First-principles data

Formula  System  Functional  Remark  Result
an O vacancy with added 2 F near the interface of Al2O3 on Ga-terminated GaAs(001)  0.1 Å into the amorphous Al2O3 from interface 1, the upper cation-terminated (001) face of GaAs against Al2O3  HISS  one site in one model; includes a wider rearrangement of the stack; not checked against measurements  binding energy (positive if bound) relative to 2 free F atoms (charge 0 before and after) 10.12 eV; binding energy (positive if bound) relative to 2 free F atoms (Fermi level at the CBM of GaAs) 10.12 eV
splitting of surface-bound SiClCH3 into surface-bound CH3 and SiCl on the Si-terminated (210) face of HfSi (b shortest, a longest)  -  rev-vdW-DF2  -  C-Si distance in the transition state (breaking bond) 3.10 Å; magnitude of the transition state's imaginary frequency (rigid slab) 88 cm-1; net Bader charge on the adsorbate in the transition state -0.95 e; zero-point correction to the forward barrier -0.09 eV